## CuPSe₂ (C2/c)
HSE06 results
computed electronic band gap: 1.27 eV

## wurtzite BP, start: r²SCAN
GW (G₀W₀@r2SCAN) results
computed electronic band gap: 1.91 eV
observed: BP (zinc blende, F-43m): band gap 2.0 eV

## SmPaO₄ (R-3m)
HSE06 results
remark: 4f levels left out
computed electronic band gap: 5.02 eV

## Y2BeB2O7 (P-421m)
HSE06 results
computed electronic band gap: 7.08 eV

## Mg4As2Te (P63/mmc)
HSE06 results
computed electronic band gap: 1.51 eV

## KErTe₂ (R-3m)
HSE06 results
remark: 4f levels left out
computed electronic band gap: 1.95 eV

## Sr2LaPt2 (R-3)
r²SCAN results
computed electronic band gap: 0.00 eV

## TlGd₄Al₃Ta₂O₁₆ (Cc)
HSE06 results
computed electronic band gap: 4.10 eV

## ZnMoTeO6 (P21212)
HSE06 results
computed electronic band gap: 4.21 eV

## sulvanite-type Cu3VTe4 (P-43m)
an optimally tuned hybrid with spin-orbit coupling results
computed electronic band gap: 1.08 eV

## SrCaPb₂O₆ (R3)
HSE06 results
computed electronic band gap: 2.75 eV

## MgGa₂Te₄ (I-4)
HSE06 results
computed electronic band gap: 2.26 eV

## Na₄Mg₂Sn₆B₉N₉Se₁₀S₆ (P-6m2)
HSE06 results
computed electronic band gap: 1.39 eV

## Na2MgI2Br2 (Cmmm)
HSE06 results
computed electronic band gap: 4.76 eV

## RbHfAsS (Pmmn)
HSE06 results
computed electronic band gap: 0.00 eV

## NiRhBi4 (Cm)
r2SCAN+rVV10 results
computed electronic band gap: 0.00 eV